First-principles data

Q: What does transition-state theory on HSE06-D3(BJ)//r2SCAN+rVV10 (no better than guessing on published processes) give for the initial uptake of HfI4 with no inhibitor on Cu2O(100) with 5.6 bridging OH per nm² (a model of copper's native oxide) versus amorphous SiO2 with 4.1 OH per nm² (precursor at 10 Pa) (remark: r2SCAN+rVV10 missed its lab check on sticking probabilities; first steps on ideal surfaces, not a film's selectivity; one patch of a glass that a learned potential made; the reference surface relaxed to a lower form; the slab has a lower form; this approach missed its lab check on selectivity; uptake on oxidised Cu may be too high)?
A: The decades of uptake selectivity, oxidised Cu over SiO2, at 150 °C is 0.0, the decades of uptake selectivity, oxidised Cu over SiO2, at 250 °C is 0.0 and the decades of uptake selectivity, oxidised Cu over SiO2, at 350 °C is 0.0.